PBEsol predicts that Fe7Ga (I4/mmm) has a lowest q = 0 optical phonon frequency ν_opt (minus sign if imaginary) of 152.9 1/cm.